compound & symmetry & method & remark & relative energy vs. the P$\bar{3}$1m polymorph [meV/atom] \\
\hline
HfCl3 & P63/mcm & PET-OMAD-S (machine-learned potential) & doubtful: it includes the strain energy of another functional's geometry & -42.96 \\
orthorhombic W$_{2}$C & - & PET-OMAD-S (machine-learned potential) & - & 0.86 \\